Crystal  Symmetry  System  Method  Remark  Result  observed
CoMg2O4  Fd-3m, cubic  neutral Mg vacancy (VMg), supercell size: 28 atoms  MS2  doubtful  net spin moment of the cell 2.046 μB; largest spin moment on one atom 3.083 μB  -
BaSrZrSnO6  F-43m  -  DFT-PBE  doubtful: the cell and its end members may not have kept one structure  energy of mixing from Ba2ZrSnO6 and Sr2ZrSnO6 in the Fm-3m structure 2.994 meV/atom  -
ordered In0.8Ga0.2P(11-20)  R3m, rhombohedral  4.1 Å thick layer  DFT-r2SCAN  -  surface energy 0.57 J/m2  -
ilmenite-type MgSiO3(10-11)  -  15.6 Å thick layer  DFT (LDA)  -  mean distance to the nearest neighbour 1.777 Å; distance between the film's outermost nuclei 15.11 Å; shortest distance between two atoms 1.615 Å  -
Zn2MgS3  Cm, monoclinic  neutral S vacancy (VS) (site 1 of 6), supercell size: 36 atoms  HSE06@PBE  -  computed widest gap near the Fermi level 2.431 eV; computed gap between filled and empty levels 2.431 eV  -
ordered SnSe0.75S1.25  -  freestanding sheet  revTPSS  doubtful  electron affinity 5.29 eV  -
Zr2HfN3  P-3m1, trigonal  Nb on the Zr site (NbZr) (site 2 of 3), Nb doping level: 25%  DFT-r2SCAN  -  density of states within about 0.4 eV of the Fermi level 0.318 states/eV per atom  -
WSSe  -  neutral S vacancy (VS) in a sheet, 36-atom supercell, referenced to the pure elements  rSCAN  doubtful: it includes the strain energy of another functional's geometry  formation energy 3.13 eV  -
Ni2Co3Si10  C2/m, monoclinic  -  MACE-MPA-0 (machine-learned potential)  -  volume 13.1 Å³/atom  -
GeBi2Se2Te2  R-3m, rhombohedral  -  optB88-vdW  doubtful  density of states within about 0.2 eV of the Fermi level 0.118 states/eV per atom  -
TiHfBiLiO6  R3, rhombohedral  -  DFT-PBEsol  -  formation energy -2.61 eV/atom  -
Cd2ZnS2Se  P3m1  -  DFT-PBE  -  computed smallest direct gap 0.999 eV  -
SnO  Pmn2_1, orthorhombic  freestanding sheet, number of layers: 1  PBE+D3(BJ)  -  mean distance to the nearest neighbour 2.138 Å; height between the outermost atoms 2.658 Å; lattice constant a 3.358 Å; lattice constant b 3.971 Å  -
zinc-blende CdTe  -  neutral Te vacancy (VTe), 32-atom cell, Te-rich growth conditions  DFT-PBE  doubtful  formation energy 2.40 eV  -
Mg5Li3  Im-3m, cubic  -  PET-MAD-S 1.6 (machine-learned potential)  -  energy of mixing from Li and Mg in the Im-3m structure -46.14 meV/atom; Poisson's ratio (Hill average) 0.265  -
AgTi3S3(0001)  P6_3/mmc, hexagonal  4.5 Å thick layer  DFT-PBEsol  -  computed band gap 0.00 eV  -
ZrO2(010)  Pca2_1, orthorhombic  10.1 Å thick layer  rigid-ion Morse (force field)  -  surface energy 2.84 J/m2  ZrO2 (monoclinic, P21/c): mean surface energy 1.9 J/m² (surface enthalpy, derived from calorimetric data)
TaNb2N3  P-6m2  -  optB88-vdW  -  density of states within about 0.4 eV of the Fermi level 0.107 states/eV per atom  -
stishovite (SiO2)  -  neutral O vacancy (VO), supercell size: 24 atoms  DFT (LDA)  -  mean outward shift of the defect site's first shell of neighbours -0.053 Å; largest shift of a host atom 0.077 Å  -
cubic Ag2O(111)  Pn-3m, cubic  8.1 Å thick layer  BLYP  -  computed smallest direct gap 0.658 eV  bulk Ag2O (Pn-3m): band gap 1.4 eV
Cu3Au-type Zn3Mn(111)  -  4.4 Å thick layer  DFT-PBE  not the ground state  magnetic moment 0.81 μB/atom  -
MgCdZn2O4  Cm  (010) surface, 5.0 Å film  DFT-PBEsol  -  electron affinity 4.21 eV  -
zinc-blende MgSe  F-43m  -  rSCAN  -  formation energy -1.47 eV/atom  MgSe (phase not stated): formation enthalpy -272.9 kJ/mol
Nb2CN(11-20)  R-3m, rhombohedral  7.8 Å thick layer  DFT-PBEsol  -  density of states within about 0.2 eV of the Fermi level 0.394 states/eV per atom  -